First-principles data

| Crystal | Symmetry | Case | Theory | Remark | Surface energy [J m-2] |
|---|---|---|---|---|---|
| ordered Sc0.25Ga0.25Al0.5N | P4mm | (110) slab, slab thickness = 8.6 Å | PET-OMAD-S (machine-learned potential) | - | 1.06 |
| MgZnSe2 | P3m1 | (11-20) surface, 6.2 Å film | PBE | - | 0.37 |
| GaAlN2 | P3m1 | (11-20) surface, 4.8 Å film | LDA | doubtful: it includes the strain energy of another functional's geometry | 2.32 |
| ordered Zr0.5Ti0.5N | P4/mmm | (110) slab, slab thickness = 4.4 Å | LDA | - | 1.69 |
| CdIn | P4/nmm | (110) slab, slab thickness = 8.9 Å | PET-OMAD-S (machine-learned potential) | - | 0.46 |
| InGaP2 | Pmn21 | (100) surface, 8.0 Å film | PBEsol | - | 0.73 |
| ordered PdSn0.5Ge0.5 | Pmn21 | (100) slab, slab thickness = 7.1 Å | PBEsol | doubtful: it includes the strain energy of another functional's geometry | 1.36 |
| HfTi3 | Imm2 | (100) surface, 6.0 Å film | PET-MAD-S 1.6 (machine-learned potential) | - | 2.09 |
| HfPtSi2 | Pmc21 | (010) surface, 6.8 Å film | PBE | - | 2.40 |
| rutile CrO2 | - | (100) slab, slab thickness = 11.0 Å | MACE-MPA-0 (machine-learned potential) | - | 0.86 |
| ScInO3 | R-3 | (0001) slab, slab thickness = 4.8 Å | LDA | doubtful: it includes the strain energy of another functional's geometry | 1.43 |
| L10 IrV | - | (110) slab, slab thickness = 11.5 Å | r²SCAN | doubtful: it includes the strain energy of another functional's geometry | 3.20 |
| IrCoSi2 | P21 | (001) slab, slab thickness = 13.9 Å | PBE | - | 1.50 |
| ordered Cd0.2Hg0.4Zn0.4Te | Cm | (010) slab, slab thickness = 6.6 Å | LDA | - | 0.34 |
| TiIrO4 | Cmmm | (100) slab, slab thickness = 12.7 Å | rev-vdW-DF2 | doubtful: it includes the strain energy of another functional's geometry | 1.58 |
| gamma-CsPbI3 | Pnma | (010) slab, slab thickness = 7.3 Å | WC | doubtful: it includes the strain energy of another functional's geometry | 0.23 |
| Co2ZnSn | P4/mmm | (110) slab, slab thickness = 6.4 Å | PBE | doubtful: it includes the strain energy of another functional's geometry | 0.96 |
| TaNbO5 | Cm | (010) slab, slab thickness = 7.7 Å | PBE | doubtful: it includes the strain energy of another functional's geometry | 0.53 |
| FeB-type TiSi | - | (100) slab, slab thickness = 9.7 Å | WC | doubtful: it includes the strain energy of another functional's geometry | 2.67 |
| thortveitite-type Sc2Si2O7 | - | (110) slab, slab thickness = 5.1 Å | PBEsol | - | 1.05 |
| antifluorite Rb2Se | Fm-3m | (111) surface, 18.4 Å film | MACE-MPA-0 (machine-learned potential) | - | 0.12 |
| In2NSb | R3m | (11-20) surface, 7.8 Å film | PBEsol+D3(BJ) | doubtful: it includes the strain energy of another functional's geometry | 0.55 |
| GaAl2As2P | Cm | (010) slab, slab thickness = 6.0 Å | PBE | - | 0.77 |
| monoclinic Ag2CO3 | - | (001) slab, slab thickness = 9.8 Å | PET-OMat-S (machine-learned potential) | - | 0.28 |
| Ta2NbC2Si | I4mm | (110) slab, slab thickness = 4.4 Å | PBE | - | 1.80 |
| Zr2N | P42/mnm | (100) surface, 5.4 Å film | PBE | doubtful: it includes the strain energy of another functional's geometry | 2.34 |
| HfPtGe2 | Pmn21 | (100) slab, slab thickness = 7.7 Å | r²SCAN | doubtful: it includes the strain energy of another functional's geometry | 1.49 |
| FeMoSi2 | P21 | (100) slab, slab thickness = 14.0 Å | PW91 | doubtful: it includes the strain energy of another functional's geometry | 2.57 |
| CoPd | R-3m | (11-20) slab, slab thickness = 4.0 Å | MEAM (force field) | - | 1.98 |
| cubic AlN | F-43m | (110) slab, slab thickness = 6.2 Å | r2SCAN+rVV10 | doubtful: it includes the strain energy of another functional's geometry | 2.71 |
| vacancy-ordered double perovskite Rb2WCl6 | Fm-3m | (111) surface, 17.0 Å film | r2SCAN+rVV10 | doubtful: it includes the strain energy of another functional's geometry | 0.19 |
| MgNi2P | Pnma | (100) slab, slab thickness = 16.0 Å | PBEsol | - | 1.64 |